Computed values

According to r2SCAN meta-GGA, rhombohedral Ba3Rh2O9 (R-3c) has a conduction-band effective mass of 13.00 m0. At the HSE06 hybrid DFT level, AuSb2O6 (P21/c) shows a conduction-band effective mass of 0.34 m0. According to r2SCAN meta-GGA, tetragonal KNaAgPS4 (I-4) has a conduction-band effective mass of 1.20 m0. According to r2SCAN+rVV10, rhombohedral Rb3Y3TiS8 (R-3m) has a conduction-band effective mass of 1.90 m0. According to r2SCAN meta-GGA, tetragonal Li2Zr2CoIrSn2 (P-4m2) has a conduction-band effective mass of 2.20 m0. At the r2SCAN+rVV10 level, monoclinic Sr4Te2SeS (P2/m) shows a conduction-band effective mass of 0.40 m0. According to r2SCAN+rVV10, monoclinic C17H13ClO2 (P21) has a conduction-band effective mass of 3.80 m0. At the r2SCAN meta-GGA level, monoclinic Tl2CuF8 (C2/m) shows a conduction-band effective mass of 0.43 m0. According to r2SCAN meta-GGA, CdBeO2 (I-42d) has a conduction-band effective mass of 0.35 m0. At the r2SCAN+rVV10 level, triclinic C10H10BrO5P (P-1) shows a conduction-band effective mass of 8.30 m0. At the r2SCAN+rVV10 level, monoclinic Pb2ZnO2Br2 (C2/m) shows a conduction-band effective mass of 0.44 m0. According to r2SCAN+rVV10, Rb3UNp2Se6 (C2/m) has a conduction-band effective mass of 0.42 m0. At the r2SCAN+rVV10 level, monoclinic K2Na3TlBr6 (C2/m) shows a conduction-band effective mass of 0.92 m0. At the r2SCAN+rVV10 level, triclinic C6H3O2NCl2 (P-1) shows a conduction-band effective mass of 5.80 m0. At the r2SCAN meta-GGA level, trigonal K3NaAg2H6 (P-3m1) shows a conduction-band effective mass of 0.88 m0. At the r2SCAN+rVV10 level, Cs2PdBr2F4 (I4/mmm) shows a conduction-band effective mass of 0.26 m0. According to r2SCAN meta-GGA, LiCa2Fe2N3 (C2/c) has a conduction-band effective mass of 1.30 m0. According to r2SCAN meta-GGA, monoclinic TlCrP2S7 (C2) has a conduction-band effective mass of 3.90 m0. At the r2SCAN+rVV10 level, monoclinic Cs3PrNd2Te6 (C2/m) shows a conduction-band effective mass of 0.47 m0. According to r2SCAN+U, Ra2CrUO6 (Fm-3m) has a conduction-band effective mass of 2.30 m0. According to r2SCAN+rVV10, monoclinic C10H10Cl2 (P21) has a conduction-band effective mass of 1.60 m0. According to r2SCAN+rVV10, monoclinic Rb2NaUSe4 (P2/m) has a conduction-band effective mass of 9.60 m0. At the r2SCAN meta-GGA level, La3O3S (R-3) shows a conduction-band effective mass of 1.10 m0. According to r2SCAN meta-GGA, monoclinic Bi2CuPdO6 (P21/c) has a conduction-band effective mass of 1.50 m0.